- Sb for Si in plane 3 (site 2, with 2 Ge and 2 Si as neighbours) at a contact of amorphous Ti0.50(Si,Ge)0.50 on Si0.5Ge0.5, sample 12: r2SCAN (our DFT code, on VASP's structure, k points: 4, spin orbit: False) segregation energy from the bulk -0.82 eV, shift of the electron barrier -0.870 eV
- Sb substituting for Ge in plane 5 (site 1, 4 Ge neighbors) at the a-Ti₀.₅₀Ge₀.₅₀/Ge interface, sample 1: HSE06 with spin–orbit coupling segregation energy from the bulk -0.37 eV, shift of the electron barrier -0.861 eV
- O→S_O hop of S across Si⁴⁺ in a-SiO₂ (model A, site 79, θ(Si–O–Si) = 137°, 138°): r2SCAN (VASP, on a learned potential's structure, mesh: 2) formation energy relative to the atom in crystalline Si 1.12 eV
- O₂ on Os(0001) with 3/8 ML of preadsorbed O away from the pair: r2SCAN (VASP, free layers: 2, k points: 12, layers: 6, spin orbit: False) O2 dissociation barrier 0.00 eV, O2 dissociative adsorption energy -4.02 eV, work function before O2 arrives 5.52 eV
- a-Ti₀.₆₂(Si,Ge)0.38/Si₀.₅Ge₀.₅ junction (sample 4) with one Ge atom of the amorphous film (site 6, next to 7 Ti and 2 Si) replaced by Al: HSE06 (VASP, unrelaxed) segregation energy from the bulk -0.21 eV, shift of the electron barrier 0.02 eV
- nitrogen migrating across the O–Si(IV)–O unit around site 78 in SiO₂ glass (model A, 137° and 132° Si–O–Si bridges): HSE06 (VASP, on a learned potential's structure) energy change in the hop -0.360 eV
- Sn substituting for Si in plane 3 (site 1, 4 Si neighbors) at the a-Mo₀.₃₃Si₀.₆₇/Si interface, sample 2: r2SCAN (our DFT code, on VASP's structure, spin orbit: False) segregation energy from the bulk 0.08 eV, shift of the electron barrier -0.015 eV
- C-decorated (112̄3) grain boundary of Ru (interstitial site no. 2): r2SCAN (our DFT code, on a learned potential's structure, mesh ang: 32) segregation energy per defect -1.26 eV
- In substituting for Si in plane 3 (site 1, 4 Si neighbors) at the a-Ti₀.₃₃Si₀.₆₇/Si interface, sample 2: HSE06 with spin–orbit coupling segregation energy from the bulk -0.51 eV, shift of the electron barrier 0.316 eV
- O/Co(0001) (ε = -2%): the mean of r2SCAN and BEEF-vdW O adsorption energy at 1/4 ML -2.49 eV, O adsorption energy from 1/4 to 1/2 ML -1.52 eV, O adsorption energy from 1/2 to 1 ML -0.59 eV, change in work function at 1/4 ML 0.78 eV, upright O vibration at 1/4 ML 512 cm⁻¹, energy of swapping the top two layers under oxygen 0.00 eV/atom
- insertion AlH + H₃CH₂Si–OH → H₃CH₂Si–AlH–OH: MP2 (PySCF, basis: jun-cc-pV(Q+d)Z) insertion barrier 11.20 kJ/mol
- atomic oxygen on the Al monolayer supported on Os/Ir(111): BEEF-vdW (VASP, cutoff ev: 600, free layers: 3, k points: 12, layers: 6, spin orbit: False) O adsorption energy at 1/4 ML -4.64 eV, upright O vibration at 1/4 ML 466 cm⁻¹
- arsenic diffusion via O–Si⁴⁺–O around site 34 in the +3.7%-strained SiO₂/Si(111) interface model E with net charge +1 (∠Si–O–Si = 155° and 145°): HSE06 (CP2K, on a learned potential's structure) formation energy relative to the atom in crystalline Si and a host with the same charge 2.31 eV
- O-to-O hop of magnesium past substitutional Sn on the Si⁴⁺ site in model B of the Si(110)–SiO₂ interface (Si–O–Si bond angles 138° and 142° around site 20): HSE06 (CP2K, on relaxed structures) formation energy relative to the atom in crystalline Si -6.80 eV
- boron dopant replacing silicon at site 1 of plane 1, next to 1 Ti, 1 Ge and 3 Si atoms, at the interface between Si₀.₅Ge₀.₅ and amorphous Ti₀.₅₀(Si,Ge)0.50 (sample 18): r2SCAN (VASP, relaxed) segregation energy from the bulk -0.65 eV, shift of the electron barrier 0.180 eV, volume added by the dopant -8.22 Å³
- O* on Pt_ML/Ru(0001) after O₂ exposure (30 L, T = 400 K): the mean of r2SCAN and BEEF-vdW adsorption energy of the last O atoms -0.37 eV, mean O adsorption energy -0.31 eV
- Si hop via Si(0)–C_Si–O, with C in place of Si(I), at the (110) Si/SiO₂ boundary (model G, entry no. 55: r_Si–Si = 2.34 Å, θ_Si–O–Si = 150°) strained by +1.0%: PET-MAD (a learned potential, repeats: 2x2x1) formation energy relative to the atom in crystalline Si 2.75 eV
- Cu Σ3(111) GB with a vacancy at the tight site (4× supercell): LDA (CP2K, on a learned potential's structure, mesh ang: 28, transmission mesh ang: 130) specific resistance 0.176 fΩ m²
- oxygen on a monolayer of Pd on Au(111), after 1 L of O2 at 700 K: BEEF-vdW (VASP) adsorption energy of the last O atoms -1.19 eV, mean O adsorption energy -1.17 eV
- oxygen on Ni(111) at +5% strain: BEEF-vdW (Quantum ESPRESSO, free layers: 2, k points: 12, layers: 4) O adsorption energy from 1/2 to 1 ML -0.34 eV
- O/Re(0001) (ε = +0.5%): r2SCAN (VASP) O adsorption energy at 1/4 ML -3.80 eV, change in work function at 1/4 ML 0.14 eV
- Σ = 3 (112) boundary in elemental molybdenum: r2SCAN (our DFT code, on a learned potential's structure, mesh ang: 70) boundary energy 0.67 J/m²
- P for Si in plane 4 (site 4, with 4 Si as neighbours) at a contact of amorphous Ti0.50Si0.50 on Si, sample 14: HSE06 (VASP, unrelaxed, k points: 2) segregation energy from the bulk -0.27 eV, shift of the electron barrier -0.610 eV
- S-decorated Σ3(111) GB in Mo (interstitial position 1): r2SCAN (our DFT code, on a learned potential's structure, grain ang: 18, mesh ang: 32, relaxed ang: 11) segregation energy per defect -2.22 eV, boundary energy -0.0400 J/m²